Calculated properties

compound, space group, case, method, remark, result
amorphous In-Zn oxide (In:Zn = 2:1), -, "In atom (bonded to 4 O; to 5 O without the defect; 2.37 Å from the defect) at an O vacancy (charge +2; the missing O was bonded to 4 In and 1 Zn; nearest metals Zn at 2.3 Å, In at 2.4 Å, In at 2.4 Å, In at 2.5 Å and In at 2.8 Å)", LAK on r2SCAN geometries, "such values missed their lab check, which had only other elements; a learned potential made the glass; includes a lasting rearrangement of the glass; the sign means little, as η is near 1", C_Q(¹¹⁵In) 270 MHz
gaseous Ti(SMe)4, -, name: tetrakis(methanethiolato)titanium, binary-encounter-Bethe (BEB) theory on G0W0 levels//ωB97X-D3(BJ), not checked against measurements, total electron-impact ionization cross section at 70 eV 33.5 Å²; total electron-impact ionization cross section at 100 eV 31.7 Å²; total electron-impact ionization cross section at 200 eV 24.1 Å²; total electron-impact ionization cross section at 500 eV 13.7 Å²; total electron-impact ionization cross section at 1000 eV 8.21 Å²
clean (111) face of In2O3 in the bixbyite structure, -, "etch step *InCl2 + HCl(g) → *InCl2-Cl + H (on 1 O) (HCl splitting its H-Cl bond; once the site has reacted with 2 HCl), 1.78 nm² surface cell", r2SCAN+rVV10, the reference surface relaxed to a lower form, zero-point energy correction to the barrier relative to the adsorbed reactant 0.00 eV; vibrational zero-point correction to the saddle-point energy relative to the infinitely separated reactants 0.04 eV; zero-point energy term in the adsorption energy of the pre-reaction complex 0.04 eV
amorphous In-Ga oxide (In:Ga = 1:1), -, "In atom (with a share of the trapped electrons; neighbours O at 2.08, 2.16, 2.18 and 2.40 Å; nearest metal Ga at 2.95 Å; 1.98 Å from the defect) at an O vacancy (charge 0; the missing O was bonded to 2 In and 1 Ga; nearest metals Ga at 1.6 Å, In at 2.0 Å, In at 2.3 Å, In at 3.6 Å and In at 3.7 Å)", r2SCAN ΔSCF, not checked against measurements; a learned potential made the glass, ΔEB(In 3d) with respect to the pristine-film In average 0.15 eV
fluorine interstitial (F_i) in a-In-Ga-Zn-O with In:Ga:Zn = 1:2:1, -, "site where it relaxes to a fluoride ion in charge state -1, d(F–Zn) = 1.97, 2.10 Å, d(F–Ga) = 1.99 Å, EF = E_CBM, μ_F = ½E(F2)", DD-PBE0, a learned potential made the glass; not checked against measurements; one site in one model, "defect formation energy, q = -1 -3.72 eV"
reaction MeCpH* → (MeCp)* + H* on Si-terminated HfSi(210) (axes b < c < a), -, MeCpH: 1-methylcyclopentadiene, RPBE//rev-vdW-DF2, not checked against measurements, "reaction energy E_rxn, non-interacting separate adsorbates -0.66 eV"
O vacancy with added 2 F near the interface of amorphous Al2O3 on SnO(001), -, distance from interface 1 into the SnO: 2.7 Å, HISS, one site in one model; includes a wider rearrangement of the stack; a lower state of another sort isn't counted; its depth differs with its charge; not checked against measurements, "binding energy w.r.t. 2 gas-phase F atoms (positive when bound), Fermi level at the valence band edge of SnO 7.79 eV; energy to remove 2 F atoms to the free-atom limit, Fermi level at the SnO midgap 8.19 eV; binding energy relative to 2 free F atoms (positive if bound), Fermi level at the CBM of SnO 8.59 eV"
amorphous oxide with a metal composition of In:Ga:Zn = 1:3:6, -, "Ga atom (neighbours O at 1.82, 1.83, 1.85 and 1.87 Å; nearest metal Zn at 3.05 Å), defect-free, melt-quenched sample 6", r2SCAN ΔSCF, not checked against measurements; a learned potential made the glass, ΔEB(Ga 2p) with respect to the pristine-film Ga average -0.28 eV
diamond-cubic Ge, "Fd-3m, No. 227", "substitutional oxygen, at the measured lattice, charge -1, C2v symmetry, local vibrational mode: the highest of 2, an asymmetric Ge-O-Ge stretch", r²SCAN, -, ω_harm 655 1/cm; harmonic frequency calculated in the 64-atom host supercell with one k-point 676 1/cm; harmonic vibrational frequency with ¹⁸O substituted for ¹⁶O at the defect O atom 621 1/cm
F diffusion along the Σ3(111)[1-10] symmetric tilt GB in fcc Al, -, -, r²SCAN, this method missed its lab check, E_segr vs the solute in its ground-state site in bulk Al (<0 = bound) -0.06 eV
amorphous oxide with a metal composition of In:Ga:Zn = 5:1:3, -, "H atom (neighbours Ga at 1.63 Å (which has 4 O), Zn at 1.72 Å (4 O); nearest O at 2.42 and 2.45 Å) at an O vacancy holding two H (charge 0; as two H on metals; the missing O was bonded to 2 In, 1 Ga and 1 Zn; nearest metals Zn at 2.1 Å, Ga at 2.1 Å, In at 2.2 Å, In at 2.3 Å and In at 3.4 Å)", HSE06 on r2SCAN geometries, "such values missed their lab check, which had only other elements; a learned potential made the glass", ²H NMR quadrupolar coupling parameter C_Q 0.078 MHz; asymmetry parameter η of the electric field gradient tensor 0.29
h-BN, "P63/mmc, No. 194", "missing boron atom, net magnetization 2 μB (q = -1), 1 μB (q = -2)", HISS, "one vibration describes it poorly; the carrier moves to other atoms on the way, and a lower barrier may exist; such barriers missed their lab check, and real ones can be far lower", Marcus barrier height for hole trapping at the defect with charge -2 2.37 eV
supported Mn_3 cluster on bare TaC(100), -, "putative global minimum, unreacted with the surface", RPBE, the same calculation in r2SCAN+rVV10 missed its lab check; its magnetic state differs between methods, Eb = [n E_adatom/slab − E_cluster/slab − (n − 1) E_slab]/n 0.57 eV; dissociation energy for loss of one atom as an isolated adatom 0.78 eV; Eb = (E_slab + n E_atom − E_cluster/slab)/n 2.26 eV
amorphous In-Zn oxide (In:Zn = 1:2), -, "O atom (bonded to 2 In and 2 Zn at 1.97 to 2.27 Å), defect-free, quenched sample 5", r²SCAN, such values missed their lab check; a learned potential made the glass, nuclear quadrupole coupling constant C_Q of ¹⁷O 3.24 MHz; asymmetry parameter η of the electric field gradient tensor 0.47
amorphous oxide with a metal composition of In:Ga:Zn = 1:1:4, -, "Zn atom (bonded to 4 O at 1.95 to 1.96 Å), defect-free, melt-quenched sample 5", r²SCAN, such values missed their lab check; a learned potential made the glass, C_Q (e²qQ/h) of ⁶⁷Zn -12.4 MHz; asymmetry parameter η of the electric field gradient tensor 0.06
HCl/GaAs(110) (2.2 molecules nm⁻² adsorbed on the clean surface), -, 1.35 nm² surface cell, rev-vdW-DF2//r2SCAN+rVV10, r2SCAN+rVV10 missed its lab check on level shifts, "shift of the vacuum level from the unmodified surface, relative to the potential deep in the slab 0.65 eV"
CH3OH* dissociation to CH2OH* + H* on CO/Rh(211) with 9.4 CO species/nm², -, surface cell area 1.07 nm², harmonic transition-state theory on RPBE//rev-vdW-DF2, "the barrier may be far too high, as the path may not begin at the reactant's lowest pose; any barrier to entering the layer is left out", "log10 of the reactive uptake coefficient at 300 °C, excluding site blocking by the layer -17.3"
"rearranged form of amorphous HfO2 with F, then modified (added HF: 6.7 per nm²)", -, "recoil ejection of HfF5 from the surface, kick along the outward normal to the group HfF5 as a whole with ligands that it shared with its neighbours, which has 2 Hf-F and 3 F-Hf bonds to the surface and whose Hf lies 1.62 Å below the highest atom, 1.19 nm² cell at 0 K, one trajectory after a recoil of 12.83 eV", r2SCAN molecular dynamics, "may be off, as the trajectory didn't conserve energy well; a learned potential made the glass", potential energy gain after 17.8 fs 1.72 eV; potential energy gain after 37.3 fs 3.05 eV; potential energy gain after 58.3 fs 3.81 eV; potential energy gain after 79.3 fs 4.08 eV; potential energy gain after 101.8 fs 4.69 eV; potential energy gain after 125.8 fs 5.25 eV
a-Ga-Zn-O (cation ratio Ga:Zn = 5:1), -, "O atom (bonded to 3 Ga; 3.64 Å from the defect) at an O vacancy (charge +2; the missing O was bonded to 3 Ga; nearest metals Ga at 1.8 Å, Ga at 2.4 Å, Ga at 2.6 Å, Ga at 2.9 Å and Ga at 3.3 Å)", HSE06 on r2SCAN geometries, such values missed their lab check; a learned potential made the glass; includes a lasting rearrangement of the glass, nuclear quadrupole coupling constant C_Q of ¹⁷O 6.26 MHz
SiH4 adsorbed on Si/Ti-terminated C54-TiSi2(131) (axes a < b < c), -, -, detailed balance with unit sticking on r2SCAN+rVV10//rev-vdW-DF2, "the same calculation in rev-vdW-DF2 missed its lab check on binding energies; some starts fell apart, so it may be short-lived", log10 of the thermal desorption rate constant k_des in s⁻¹ at 200 °C 3.7; log10 of the thermal desorption rate constant k_des in s⁻¹ at 300 °C 5.8; log10 of the thermal desorption rate constant k_des in s⁻¹ at 400 °C 7.2
GeS2 with an amorphous structure, -, "reaction Ge-S + HBr → Ge-Br + H-S of one molecule with one Ge-S bond, one bond selected for low ETS, r = 2.21 Å, CN(attacked Ge) = 4 S, CN(leaving S) = 2 Ge, θ(Ge–S–Ge) = 99°", r2SCAN+rVV10, this method missed its lab check on reaction energies; a learned potential made the glass; the attacked bond doesn't fully break, free energy change of the reaction at 25 °C with every gaseous species at 1 bar 0.29 eV; free energy change of the reaction at 400 °C with every gaseous species at 1 bar 0.82 eV; free energy change of the reaction at 900 °C with every gaseous species at 1 bar 1.49 eV
Mo, "Im-3m, No. 229", "calcium diffusion via vacancies, substitutional on the Mo site, paired with V_Mo", r²SCAN, not checked against measurements, "migration barrier in all three dimensions 1.64 eV; peak energy of the highest impurity–vacancy exchange step, measured from the most strongly bound impurity–vacancy pair 0.26 eV; Eb(solute–vacancy), with Eb > 0 for attraction 0.62 eV"
the reaction SiHCl3* → SiCl3* + H* on Si-terminated tetragonal MoSi2(112) precovered with 6.5 Br per nm², -, 1.24 nm² cell, harmonic transition-state theory on r2SCAN+rVV10//rev-vdW-DF2, "the same calculation in rev-vdW-DF2 missed its lab check on clean surfaces' barriers; the layer has a lower arrangement that the search missed; the surface itself rearranges; counts from the reactant's rearranged layer; the top may be too high, as its layer is in a higher form than the reactant's; may be too fast, as any rise to the separated fragments isn't counted", "log10 of the reactive uptake coefficient at 300 °C, excluding site blocking by the layer -14.2"
amorphous Ga-Zn oxide (Ga:Zn = 2:1), -, "O atom (neighbours Ga at 1.84 Å (which has 4 O), Ga at 1.90 Å (4 O), Ga at 1.90 Å (5 O)), defect-free, quenched sample 7, 1 eV broadening, energy scale calibrated to ZnO's measured peak", LAK with a full core hole on r2SCAN geometries, such values missed their lab check; a learned potential made the glass, O K-edge absorption threshold (taken at a cross-section of 0.25 Mb) 532.76 eV; O K-edge XAS centroid (528–548 eV) 539.11 eV; O K-edge XANES peak energy (peak 1 of 4) 534.3 eV; O K-edge photoabsorption peak location (no. 2 of 4) 535.5 eV; energy position of peak 3 of 4 in the O K-edge absorption spectrum 541.2 eV; O K-edge XANES peak energy (peak 4 of 4) 544.3 eV